DFT results

Fr3TiCl6 (space group C2/c) was studied in r²SCAN+U+rVV10, where its nearest-neighbour bond length d(Ti–Cl) equals 2.44 angstrom and its nearest-neighbour bond length d(Fr–Cl) equals 3.52 angstrom.
AuPt₂Sc₅ (space group Pbam) was studied in DFT (r2SCAN), where its nearest-neighbour bond length d(Sc–Pt) equals 2.59 angstrom and its nearest-neighbour bond length d(Sc–Au) equals 2.70 angstrom.
Within DFT (r2SCAN), PtMoZrHf (space group P4mm) is found to have a nearest-neighbour bond length d(Hf–Mo) of 2.85 angstrom, a nearest-neighbour bond length d(Zr–Mo) of 2.85 angstrom and a nearest-neighbour bond length d(Hf–Pt) of 2.88 angstrom.
NpLa₂Na₃S₆ (space group C2/m) was studied in r²SCAN+rVV10, where its nearest-neighbour bond length d(Np–S) equals 2.82 angstrom, its nearest-neighbour bond length d(La–S) equals 2.88 angstrom and its nearest-neighbour bond length d(Na–S) equals 2.94 angstrom.
Within DFT (r2SCAN), BaFeAsF (space group P4/nmm) is found to have a nearest-neighbour bond length d(Fe–As) of 2.48 angstrom and a nearest-neighbour bond length d(Ba–F) of 2.62 angstrom.
Co₃Ti₂Zr (space group P4/mmm) was studied in DFT (r2SCAN), where its nearest-neighbour bond length d(Ti–Co) equals 2.57 angstrom and its nearest-neighbour bond length d(Zr–Co) equals 2.78 angstrom.
Sc₄Si₂C (space group C2/m) was studied in DFT (r2SCAN), where its nearest-neighbour bond length d(Sc–C) equals 2.25 angstrom and its first-neighbor distance r(Si–Si) equals 2.36 angstrom.
Within r²SCAN+U, VZrCa₂O₆ (space group C2/m) is found to have a nearest-neighbour bond length d(V–O) of 1.89 angstrom, a nearest-neighbour bond length d(Zr–O) of 2.07 angstrom and a nearest-neighbour bond length d(Ca–O) of 2.36 angstrom.